Calculated properties

## CH3CH2CH2(ads) → CH3CHCH2(ads) + H(ads) on the Ru(10-11) surface
rev-vdW-DF2 results
remark: not checked against measurements
reaction energy (each species adsorbed separately): -0.50 eV

## CHNH(ads) → HCN(ads) + H(ads) on the Mo(111) surface
rev-vdW-DF2 results
remark: not checked against measurements
reaction energy (each species adsorbed separately): -0.71 eV